| Crystal | Symmetry | Case | Theory | Remark | Result |
|---|---|---|---|---|---|
| Al4PAs3 | Amm2 | Sn substituting for Al (next to 2 As and 2 P), 1 in 32 | DFT (PBEsol) | doubtful | substitution energy 1.58 eV |
| ordered HgS0.5Se0.5(11-20) surface | P3m1, trigonal | slab thickness = 4.3 Å | DFT (PBEsol) | - | surface energy 0.14 J m⁻² |